| Compound | Space group | Method | Average volume per atom [Å^3/atom] |
|---|---|---|---|
| rhombohedral Cd₆MgSeTe₆ | R3m | HSE06 | 34.1 |